Computed values

* Sb-doped 2H-WSe2 (P63/mmc, 6.25% of Se sites substituted, 2.0×10²¹ cm⁻³), bulk layered crystal, periodic array of neutral dopants, at the undoped r2SCAN+rVV10 lattice, no spin-orbit coupling: r2SCAN on r2SCAN+rVV10 geometries (remark: not checked against measurements) Sb share of the CB edge 3.1 %, conduction-band-edge spin splitting ΔE_c (minority − majority) 0.029 eV